First-principles data

Q: What does DFT-r2SCAN give for a substitutional Ni impurity at the Pt site (Ni<sub>Pt</sub>) (site 1 of 4) in Pt<sub>9</sub>Zn<sub>2</sub>Sn in P4/mmm, tetragonal (1 in every 18 substituted)?
A: The average DOS within approximately ±0.4 eV of the Fermi level is 0.697 states/eV per atom.

Task: estimate the DFT-HSE06 result for a substitutional C impurity at the B site (C<sub>B</sub>) (next to 2 B) in W<sub>3</sub>RhB<sub>3</sub> in Cmcm, orthorhombic (1 in every 18 substituted).
Answer: average DOS within approximately ±0.4 eV of the Fermi level 0.302 states/eV per atom

Task: estimate the DFT-r2SCAN result for Cl substituting for Ni (site 2 of 2) in La4Ni3O8 in I4/mmm (1 in 6).
Answer: average DOS within approximately ±0.4 eV of the Fermi level 0.199 states/eV per atom, spin polarization around the Fermi energy -45.32 %, net μ<sub>spin</sub> per cell 3.497 μB and largest local magnetic moment (spin contribution) 1.446 μB

Q: What does r2SCAN-L give for Hf<sub>3</sub>Ir in Pm-3n, cubic?
A: The average DOS within approximately ±0.4 eV of the Fermi level is 1.105 states/eV per atom.

Task: estimate the DFT-r2SCAN result for Sc2CrPt9 in P4/mmm.
Answer: average DOS within approximately ±0.4 eV of the Fermi level 0.792 states/eV per atom, spin polarization around the Fermi energy 26.29 % and largest local magnetic moment (spin contribution) 3.313 μB

Q: What does DFT-PBEsol give for NiAu<sub>7</sub> in Fm-3m, cubic (remark: doubtful)?
A: The average DOS within approximately ±0.4 eV of the Fermi level is 0.491 states/eV per atom.

Q: What does HSEsol give for ScZr<sub>3</sub>Co<sub>8</sub> in R3m, rhombohedral?
A: The average DOS within approximately ±0.4 eV of the Fermi level is 0.757 states/eV per atom.

Q: What does DFT-PBEsol give for Sc4PdGa3 in Pmm2?
A: The average DOS within approximately ±0.4 eV of the Fermi level is 0.787 states/eV per atom.